Simulation summary

AcMoGeO6 in P312, neutral hydrogen interstitial defect, vs. pure elements, 27 atoms/cell | r2SCAN (remark: doubtful: it includes the strain energy of another functional's geometry) | formation enthalpy: 0.23 eV
Cd3Zn3S4Se2 in P-4m2, neutral selenium vacancy, vs. pure elements, 24 atoms/cell | r2SCAN | formation enthalpy: 3.04 eV
CaScAsO in Pmma, neutral arsenic on the scandium site, vs. pure elements, 32 atoms/cell | PBEsol | formation enthalpy: 4.73 eV
MgAu8Al2 in P-1, neutral Mg interstitial, 33-atom cell, from the pure elements | HSE06 (remark: doubtful: it includes the strain energy of another functional's geometry) | formation enthalpy: -0.47 eV